Calculated properties

r2SCAN meta-GGA run on MgHgS2 [Cm] finished: r.m.s. amplitude of vibration of magnesium parallel to the a axis at 298 K = 0.138 Å, rms displacement of Mg along the b axis at 298 K = 0.125 Å, r.m.s. amplitude of thermal vibration of Mg along the c-axis at T = 298 K = 0.140 Å, r.m.s. amplitude of vibration of mercury parallel to the a axis at 298 K = 0.181 Å, rms displacement of Hg along the b axis at 298 K = 0.171 Å, r.m.s. amplitude of thermal vibration of Hg along the c-axis at T = 298 K = 0.185 Å
r2SCAN+U+rVV10 run on Mg3CoCl8 [R-3m], at 300 K finished: median mean free path of heat-carrying phonons = 24 nm, median heat-carrier speed = 2.8 km s⁻¹, κ-weighted median phonon relaxation time = 7.3 ps
r2SCAN meta-GGA run on BaLaAlO4 [P212121] (remark: signs depend on the cell's orientation) finished: electronic contribution to the Pockels coefficient r63 = 0.26 pm/V, electronic contribution to the Pockels coefficient r52 = 0.26 pm/V, electronic contribution to the Pockels coefficient r41 = 0.25 pm/V
PBEsol + spin-orbit coupling run on YbMgGa4 [P-6m2] finished: energy of the highest-frequency phonon mode = 30 meV
HSE06 + spin-orbit coupling run on Ni3Ti-type HfPd3, electrons finished: Seebeck coefficient S at T = 300 K and doping concentration 1e+18 cm⁻³ = 1 uV/K, Seebeck coefficient S at T = 300 K and doping concentration 1e+19 cm⁻³ = 1 uV/K, Seebeck coefficient S at T = 300 K and doping concentration 1e+20 cm⁻³ = 1 uV/K, Seebeck coefficient S at T = 300 K and doping concentration 1e+21 cm⁻³ = 2 uV/K
DFT (PBEsol) run on B4Mn3 [Immm] finished: minority-spin electron-phonon coupling constant λ = 0.49, spin-resolved λtr for the minority channel = 0.52
r2SCAN meta-GGA run on Cr2CuS4 [Fd-3m] finished: averaged Cu self-IFC = 99 N/m, averaged Cr self-IFC = 159 N/m, averaged S self-IFC = 149 N/m
r2SCAN meta-GGA run on Y4O4Te3 [Amm2] (remark: has imaginary modes) finished: high-frequency relative permittivity = 11.3, refractive index (RI) = 3.36, birefringence = 2.296, normal-incidence reflectance below the band gap = 0.293, electronic polarizability = 41.3 Å³ per formula unit, highest polar longitudinal optical phonon frequency = 515 1/cm
r2SCAN meta-GGA run on MnAl2Se3S [P1], at 600 K finished: cubic anharmonic force as a percentage of the harmonic force at classical thermal displacements = 26, Γ_4ph as a percentage of Γ_total for heat-carrying phonons = 16, percentage of lattice thermal conductivity from wave-like tunnelling = 3
r2SCAN + spin-orbit coupling run on trigonal Se [P3121] (remark: The undoped crystal's own electrons and holes change the coefficient by 10 μV/K or more up to 10¹⁸ per cm³ at 900 K, and the second set's often at heavier doping and lower temperature too. Those values hang on the gap, and on giving electrons and holes the same relaxation time. r2SCAN usually makes a gap too narrow. HSE06 gives these bands a gap of 1.54 eV) finished: 600 K intrinsic carrier concentration = 3.3e+15 per cm³, 900 K intrinsic carrier concentration = 2e+17 per cm³
r2SCAN+U run on BaF6InV [P3m1] finished: √⟨u²⟩ per Cartesian component for Ba at 0 K = 0.043 Å, √⟨u²⟩ per Cartesian component for In at 0 K = 0.054 Å, √⟨u²⟩ per Cartesian component for V at 0 K = 0.043 Å, √⟨u²⟩ per Cartesian component for F at 0 K = 0.073 Å
r2SCAN + spin-orbit coupling run on As4Ga2Sr3 [C2/c], electrons (remark: The undoped crystal's own electrons and holes change the coefficient by 10 μV/K or more up to 10¹⁸ per cm³ at 900 K, and the second set's often at heavier doping and lower temperature too. Those values hang on the gap, and on giving electrons and holes the same relaxation time. r2SCAN usually makes a gap too narrow. HSE06 gives these bands a gap of 1.31 eV) finished: highest power factor normalised by the relaxation time at 300 K with a Seebeck coefficient of magnitude no less than 100 microvolts per K = 6.4 ×10¹⁰ W/(m K² s)
HSE06 + spin-orbit coupling run on CaLa2Ta2N6 [I4/mmm], electrons finished: Seebeck coefficient S at T = 600 K and doping concentration 1e+18 cm⁻³ = -513 uV/K, Seebeck coefficient S at T = 600 K and doping concentration 1e+19 cm⁻³ = -319 uV/K, Seebeck coefficient S at T = 600 K and doping concentration 1e+20 cm⁻³ = -156 uV/K, Seebeck coefficient S at T = 600 K and doping concentration 1e+21 cm⁻³ = -56 uV/K
HSE06 + spin-orbit coupling run on La2O2Se [P-3m1], holes finished: Seebeck coefficient S at T = 900 K and doping concentration 1e+18 cm⁻³ = 667 uV/K, Seebeck coefficient S at T = 900 K and doping concentration 1e+19 cm⁻³ = 469 uV/K, Seebeck coefficient S at T = 900 K and doping concentration 1e+20 cm⁻³ = 276 uV/K, Seebeck coefficient S at T = 900 K and doping concentration 1e+21 cm⁻³ = 120 uV/K
r2SCAN meta-GGA run on IrS2 [Pnma], at 600 K finished: median heat-carrier speed in the most thermally conductive direction = 2.2 km s⁻¹, median τph (heat carriers, highest-κ direction) = 14 ps
r2SCAN meta-GGA run on AgGaS4Zn2 [I-42m] finished: ordinary index of refraction no (E ⊥ c) = 2.424, refractive index for light polarized along the c axis = 2.405
HSE06 + spin-orbit coupling run on AlCo2SbTa2 [I-42d] finished: undoped electrical conductivity over relaxation time along the a axis at 600 K = 2.7e-05 ×10¹⁸ per Ω m s, undoped electrical conductivity over relaxation time along the a axis at 900 K = 0.0039 ×10¹⁸ per Ω m s, undoped electrical conductivity over relaxation time along the c axis at 600 K = 1.8e-05 ×10¹⁸ per Ω m s, undoped electrical conductivity over relaxation time along the c axis at 900 K = 0.0028 ×10¹⁸ per Ω m s
HSE06 + spin-orbit coupling run on grossite (Al4CaO7), electrons finished: Seebeck coefficient S at T = 600 K and doping concentration 1e+18 cm⁻³ = -475 uV/K, Seebeck coefficient S at T = 600 K and doping concentration 1e+19 cm⁻³ = -280 uV/K, Seebeck coefficient S at T = 600 K and doping concentration 1e+20 cm⁻³ = -111 uV/K
r2SCAN meta-GGA run on O6Pb4Ti [Cc] finished: enthalpy of formation = -1.74 eV atom⁻¹
r2SCAN meta-GGA run on Er3GaS6 [Cmc21], at 600 K finished: frequency ω at which the normalized cumulative κL reaches 50% = 38 1/cm, frequency ω at which the normalized cumulative κL reaches 90% = 91 1/cm
HSE06 + spin-orbit coupling run on ZnSnAsP [Cc], holes finished: Seebeck coefficient S at T = 300 K and doping concentration 1e+18 cm⁻³ = 404 uV/K, Seebeck coefficient S at T = 300 K and doping concentration 1e+19 cm⁻³ = 227 uV/K, Seebeck coefficient S at T = 300 K and doping concentration 1e+20 cm⁻³ = 108 uV/K, Seebeck coefficient S at T = 300 K and doping concentration 1e+21 cm⁻³ = 40 uV/K
r2SCAN+rVV10 run on Bi2OS2 [C2/m] finished: volume = 23.3 A^3/atom
r2SCAN meta-GGA run on AgBi(CO3)2 [C2/c] (remark: without LO-TO splitting) finished: highest optical phonon frequency at Γ = 1545 1/cm
r2SCAN meta-GGA run on CN [Pnnm], at 600 K finished: median heat-carrier speed in the most thermally conductive direction = 7.7 km s⁻¹, median τph (heat carriers, highest-κ direction) = 5.1 ps
r2SCAN meta-GGA run on Al5Bi3O12 [Ia-3d] finished: volume = 11.5 A^3/atom
r2SCAN + spin-orbit coupling run on B6O18Pb8Zn [R-3], electrons finished: Seebeck coefficient S at T = 600 K and doping concentration 1e+18 cm⁻³ = -722 uV/K, Seebeck coefficient S at T = 600 K and doping concentration 1e+19 cm⁻³ = -524 uV/K, Seebeck coefficient S at T = 600 K and doping concentration 1e+20 cm⁻³ = -325 uV/K, Seebeck coefficient S at T = 600 K and doping concentration 1e+21 cm⁻³ = -119 uV/K
HSE06 + spin-orbit coupling run on CdS2Zn [Pna2_1], holes finished: maximum PF/τ at 300 K = 11 ×10¹⁰ W/(m K² s), maximum PF/τ at 600 K = 32 ×10¹⁰ W/(m K² s), maximum PF/τ at 900 K = 52 ×10¹⁰ W/(m K² s)
r2SCAN meta-GGA run on Pr2S5Th [Pnma] (remark: without LO-TO splitting) finished: highest optical phonon frequency at Γ = 335 1/cm
r2SCAN+U run on HfMoO4 [I4_1/amd] finished: nearest-neighbour bond length d(Mo–O) = 2.15 Å, nearest-neighbour bond length d(Hf–O) = 2.18 Å
r2SCAN+U and HSE06 run on MgO12V5 [P1] finished: maximum squared thickness-shear coupling factor = 1.5 %, maximum e31,f = 0.32 C/m², maximum energy harvesting figure of merit = 0.98 GPa
r2SCAN+rVV10 run on BiSb3Te6 [Cm], at 300 K finished: lattice thermal conductivity κL = 1.3 W/m-K, monoisotopic lattice thermal conductivity = 1.3 W/m-K, κL at 100 nm grain size = 0.94 W/m-K, lattice thermal diffusivity = 1.0 mm²/s, volumetric heat capacity at constant volume = 1.22 MJ/(m³ K), heat-capacity-weighted anharmonic linewidth (% of frequency) = 3.3 [lab value: Bi0.5Sb1.5Te3 (alloy, R-3m): thermal conductivity = 1.3 W/(m K) (total, p-type bulk ingot)]
r2SCAN meta-GGA run on Ba2LaBiO6 [C2/m] finished: high-frequency relative permittivity = 4.45, ε0 − ε∞ = 19.3, refractive index (RI) = 2.11, birefringence = 0.025, normal-incidence reflectance below the band gap = 0.127, electronic polarizability = 21.8 Å³ per formula unit